Simulation summary

K2CeDySe4 in P2/m was studied in r2SCAN+rVV10 (remark: 4f levels left out), where its calculated E_gap equals 0.84 eV.
Sr3La2PuTe6 in C2/m was studied in hybrid DFT (HSE06), where its calculated E_gap equals 0.00 eV.
Within hybrid DFT (HSE06), Ca2RhIr3P4 in P-4m2 is found to have a calculated E_gap of 0.00 eV.
Within hybrid DFT (HSE06), K3CeSb2Te6 in C2/m is found to have a calculated E_gap of 2.03 eV.
Within hybrid DFT (HSE06), YZnSbO in P4/nmm is found to have a calculated E_gap of 0.78 eV.
HgAlCl4 in P-1 was studied in hybrid DFT (HSE06), where its calculated E_gap equals 3.84 eV.
Ca2Cu4Ga3 in Cmce was studied in DFT (r2SCAN), where its calculated E_gap equals 0.00 eV.
Within hybrid DFT (HSE06), Zn2FeV3O8 in R-3m is found to have a calculated E_gap of 2.18 eV.
KCeVO5 in C2/c was studied in hybrid DFT (HSE06), where its calculated E_gap equals 3.93 eV.
Within hybrid DFT (HSE06), La[B(OH)4](SO4)·H2O in P-1 is found to have a calculated E_gap of 7.75 eV.
Sr3Sc2Si3O12 in Ia-3d was studied in DFT (r2SCAN), where its calculated E_gap equals 4.30 eV.
Within hybrid DFT (HSE06), Cs3TlSe3 in C2/m is found to have a calculated E_gap of 2.42 eV.
Within hybrid DFT (HSE06), Ba2ScV3O11 in P2_1/c is found to have a calculated E_gap of 4.81 eV.
Lu2ZrO5 in Cmcm was studied in GW (G0W0@r2SCAN), where its calculated E_gap equals 6.23 eV.
NaMnAs2O7 in C2 was studied in hybrid DFT (HSE06), where its calculated E_gap equals 2.40 eV.
Within hybrid DFT (HSE06), RbNbMoO6 in P3 is found to have a calculated E_gap of 4.63 eV.
Eu3InP3 in Pnma was studied in hybrid DFT (HSE06), where its calculated E_gap equals 0.17 eV. As measured, Eu3InP3 (Pnma) has a band gap of 0.5 eV (approximate, from ln rho = Eg/2kT fit over 130-300 K, resistivity vs temperature).
Within hybrid DFT (HSE06), AlSBr in C2/m is found to have a calculated E_gap of 4.29 eV.
Within hybrid DFT (HSE06), Rb2Te2 in P-62m is found to have a calculated E_gap of 1.20 eV.
BaAuSn4 in Cmcm was studied in DFT (r2SCAN), where its calculated E_gap equals 0.00 eV.
Within hybrid DFT (HSE06), Yb2CoIr3 in R-3m is found to have a calculated E_gap of 0.00 eV.
Within hybrid DFT (HSE06), Ca5(HAsO4)2(AsO4)2·4H2O in C2/c is found to have a calculated E_gap of 6.02 eV.
Within hybrid DFT (HSE06), orthorhombic NbO(PO4) in Pnma is found to have a calculated E_gap of 3.76 eV.
Within hybrid DFT (HSE06), KCdPu2Br8 in P2/m is found to have a calculated E_gap of 0.10 eV.
Within hybrid DFT (HSE06), In2CrGeSe6 in C2/c is found to have a calculated E_gap of 0.47 eV.
Within r2SCAN+U, SrW8O24 in I-42m is found to have a calculated E_gap of 0.00 eV.
Within hybrid DFT (HSE06), K3Ni2Cl7 in I4/mmm is found to have a calculated E_gap of 3.85 eV.
Within hybrid DFT (HSE06), CsRbTlBr3 in P21/m is found to have a calculated E_gap of 4.08 eV.
Within hybrid DFT (HSE06), Ga2O3 in R-3 is found to have a calculated E_gap of 4.61 eV. In the lab, Ga2O3 (β, C2/m) shows a band gap of 4.8 eV (298 K).
Na2PbMgO4 in P2/m was studied in hybrid DFT (HSE06), where its calculated E_gap equals 2.73 eV.
C6H7K2NO9S in P-1 was studied in hybrid DFT (HSE06), where its calculated E_gap equals 2.74 eV.
Within hybrid DFT (HSE06), TlBiOSe in P4/nmm is found to have a calculated E_gap of 0.82 eV.